BLYP gives a neutral Ga interstitial in SrCa2Zn2Ga2 (R-3m) (28-atom cell, from the pure elements) (remark: doubtful: it includes the strain energy of another functional's geometry) an E_f of 0.00 eV. PET-OMat-S (machine-learned potential) predicts that the neutral nickel vacancy (V_{Ni}) (site 5 of 6) in Pt5Ni6 (P1, triclinic) (33-atom cell, Ni-rich) has an E_f of 1.23 eV. LDA gives the neutral osmium vacancy (V_{Os}) in Li4OsH6 (R-3c, rhombohedral) (44-atom cell, from the pure elements) (remark: doubtful: it includes the strain energy of another functional's geometry) an E_f of 5.87 eV. HSE06 gives a neutral tungsten-on-molybdenum antisite (W_{Mo}) (site 1 of 2) in ordered W0.5Mo0.5Se1.5Te0.5 (Pmm2, orthorhombic) (24-atom cell, from the pure elements) (remark: doubtful: it includes the strain energy of another functional's geometry) an E_f of 0.36 eV. PBEsol predicts that a neutral Au vacancy (next to 3 Au and 11 Nb) in Nb13Au3 (Amm2) (32-atom cell, Nb-rich) has an E_f of 2.35 eV. HSE06 gives the neutral calcium vacancy (V_{Ca}) in Ca2CuGa3Al4 (P-4m2, tetragonal) (30-atom cell, from the pure elements) (remark: doubtful: it includes the strain energy of another functional's geometry) an E_f of 2.72 eV. r2SCAN gives the neutral cesium vacancy (V_{Cs}) (site 1 of 2) in Cs2BrClF2 (I4mm, tetragonal) (30-atom cell, from the pure elements) an E_f of 5.65 eV. PET-OMAD-S+D3(BJ) (machine-learned potential) gives the neutral cadmium vacancy (V_{Cd}) (site 2 of 2) in ordered Cd0.8Hg0.2Te (I-4m2, tetragonal) (30-atom cell, from the pure elements) an E_f of 1.96 eV. LDA predicts that a neutral S interstitial in NbWMoS6 (P3m1) (36-atom cell, from the pure elements) (remark: doubtful: it includes the strain energy of another functional's geometry) has an E_f of 1.48 eV. HSE06+D3(BJ) predicts that a neutral selenium-on-tellurium antisite (Se_{Te}) in ordered Hf0.5Ti0.5SeTe (P-3m1, trigonal) (54-atom cell, from the pure elements) (remark: doubtful: it includes the strain energy of another functional's geometry) has an E_f of -0.75 eV. r2SCAN+rVV10 predicts that the neutral nitrogen interstitial (N_{i}) in RhCo6Ni2Al3 (Fmmm, orthorhombic) (36-atom cell, from the pure elements) (remark: doubtful: it includes the strain energy of another functional's geometry) has an E_f of 0.12 eV. MACE-MPA-0 (machine-learned potential) gives a neutral As vacancy in MgNi4As2 (P42/mnm) (28-atom cell, from the pure elements) an E_f of 1.54 eV. optB88-vdW predicts that the neutral arsenic vacancy (V_{As}) (site 2 of 3) in Ba2AuCu3As4 (P-4m2, tetragonal) (40-atom cell, from the pure elements) has an E_f of 0.78 eV. r2SCAN+D3(BJ) predicts that a neutral Zr-on-Br antisite in Zr2Br3Cl3 (P-62m) (24-atom cell, from the pure elements) has an E_f of 5.50 eV. AM05 predicts that the neutral manganese vacancy (V_{Mn}) in MnFeGe (P-62m, hexagonal) (27-atom cell, from the pure elements) (remark: doubtful: it includes the strain energy of another functional's geometry) has an E_f of 1.40 eV. HSE06 gives a neutral O vacancy (site 5 of 10) in NbSeO5 (P1) (28-atom cell, from the pure elements) (remark: doubtful: it includes the strain energy of another functional's geometry) an E_f of 0.26 eV. r2SCAN+rVV10 gives the neutral cobalt vacancy (V_{Co}) (4-fold site) in Zr4Co7Ge6 (Im-3m, cubic) (34-atom cell, from the pure elements) an E_f of 1.51 eV. SCAN+rVV10 gives the neutral platinum vacancy (V_{Pt}) in ZrPtIn (F-43m, cubic) (24-atom cell, from the pure elements) (remark: doubtful: it includes the strain energy of another functional's geometry) an E_f of 3.43 eV. MACE-MPA-0 (machine-learned potential) gives a neutral O vacancy (site 1 of 2) in Ge2HfTiO6 (R3m) (40-atom cell, from the pure elements) an E_f of 4.87 eV. r2SCAN gives the neutral sulfur vacancy (V_{S}) (next to 1 Bi, 2 In and 1 Zn) in ZnBiInS4 (Imma, orthorhombic) (28-atom cell, from the pure elements) an E_f of 1.96 eV. r2SCAN gives the neutral ruthenium vacancy (V_{Ru}) (next to 3 Al, 3 Ni, 3 Ru and 5 Ti) in Ti2Ru2NiAl (P3m1, trigonal) (36-atom cell, from the pure elements) an E_f of 1.63 eV. PBEsol gives the neutral phosphorus vacancy (V_{P}) in ordered InP0.25As0.75 (R-3m, rhombohedral) (32-atom cell, from the pure elements) an E_f of 0.41 eV. r2SCAN predicts that a neutral germanium self-interstitial (Ge_{i}) in Ti2Fe3Ge2 (R3m, rhombohedral) (28-atom cell, from the pure elements) (remark: doubtful: it includes the strain energy of another functional's geometry) has an E_f of 0.34 eV. PBEsol predicts that the neutral oxygen vacancy (V_{O}) (site 1 of 3) in BiGaO3 (Pmc21, orthorhombic) (30-atom cell, from the pure elements) has an E_f of 4.28 eV. r2SCAN gives a neutral Pt vacancy (site 2 of 3) in La2Pt4ZnGa3 (P-4m2) (30-atom cell, from the pure elements) an E_f of 1.64 eV. MACE-MPA-0 (machine-learned potential) gives the neutral thallium vacancy (V_{Tl}) in Tl2Au4S3 (Pmmn, orthorhombic) (36-atom cell, from the pure elements) an E_f of 1.05 eV. BLYP gives the neutral sulfur vacancy (V_{S}) (next to 2 Cd and 2 Zn) in ordered Cd0.25Zn0.75S0.5Te0.5 (Pm, monoclinic) (32-atom cell, from the pure elements) (remark: doubtful: it includes the strain energy of another functional's geometry) an E_f of 1.99 eV. SevenNet-l3i5 (machine-learned potential) predicts that a neutral Hf vacancy in ScHf2Pt9 (P4/mmm) (24-atom cell, from the pure elements) has an E_f of 4.95 eV. PBEsol gives a neutral cobalt-on-nickel antisite (Co_{Ni}) in ScCo2NiC (P4/mmm, tetragonal) (30-atom cell, from the pure elements) an E_f of -0.12 eV. r2SCAN+rVV10 predicts that a neutral tin-on-magnesium antisite (Sn_{Mg}) (site 1 of 2) in Mg2SnZnO4 (Pm, monoclinic) (32-atom cell, from the pure elements) has an E_f of 4.05 eV. r2SCAN predicts that a neutral cesium self-interstitial (Cs_{i}) in Cs3Ag3P2 (R-3m, rhombohedral) (32-atom cell, from the pure elements) (remark: doubtful) has an E_f of 2.48 eV. r2SCAN+rVV10 predicts that the neutral carbon interstitial (C_{i}) in Nb6PdGa (Pm-3, cubic) (32-atom cell, from the pure elements) has an E_f of 0.86 eV.